DFT results

crystal	theory	remark	result
SiGe(001) contacted by Be5Au	r²SCAN with HSE06 band edges	this method failed its lab check	n-type barrier height 0.76 eV; p-type barrier height 0.28 eV
I-42m Zr3GeO8(001) contacted by Pnma NiGe(001)	r²SCAN+rVV10 with HSE06 band edges	this method failed a lab check: a barrier's change between two metals on one substrate	n-type barrier height 1.58 eV; p-type barrier height 4.14 eV
P21/c ZnAs2(100) contacted by Cmcm ScSi(010)	r²SCAN+rVV10 with HSE06 band edges	this method failed a lab check: a barrier's change between two metals on one substrate	n-type barrier height 0.71 eV; p-type barrier height 0.17 eV
InP(001) contacted by Pd2Ge	r²SCAN with HSE06 band edges	this method failed a lab check: a barrier's change between two contacts on one III–V crystal; this method failed a lab check: a barrier's change between two nitrides or other such compounds on Si or Ge	n-type barrier height 0.45 eV; p-type barrier height 0.89 eV
interface between Pt(111) and zircon-structured YPO4(100)	r²SCAN+rVV10 with HSE06 band edges	-	n-type barrier height 4.45 eV
interface between Ni(111) and rock salt-structured CaO(110)	r²SCAN+rVV10 with HSE06 band edges	-	n-type barrier height 2.37 eV
Ge(111) contacted by AuCu3	r²SCAN with HSE06 band edges	this method failed its lab check	n-type barrier height 0.71 eV; p-type barrier height -0.06 eV
GaP(001) contacted by NbPt2	r²SCAN with HSE06 band edges	this method failed its lab check	n-type barrier height 1.16 eV; p-type barrier height 1.07 eV
RuAl on Ga2AsP(001)	r²SCAN with HSE06 band edges	this method failed a lab check: a barrier's change between two contacts on one III–V crystal; this method failed a lab check: a barrier's change between two nitrides or other such compounds on Si or Ge	n-type barrier height 1.24 eV; p-type barrier height 0.57 eV
InAs(110) contacted by α-FeSi2	r²SCAN with HSE06 band edges	this method failed a lab check: a barrier's change between two contacts on one III–V crystal; this method failed a lab check: a barrier's change between two nitrides or other such compounds on Si or Ge	n-type barrier height -0.49 eV; p-type barrier height 0.74 eV
AlGaN2(10-10) contacted by NiGe	r²SCAN with HSE06 band edges	this method failed its lab check	n-type barrier height 1.79 eV; p-type barrier height 2.39 eV
InP(001) contacted by Nb3Pt	r²SCAN with HSE06 band edges	this method failed its lab check	n-type barrier height 0.33 eV; p-type barrier height 1.00 eV